Calculated properties

At the PBE+D3(BJ) level, an atomically thin sheet of InSbTe3 (both in-plane lattice constants changed by +3.2%) (remark: doubtful) shows an ionization energy of 5.40 eV.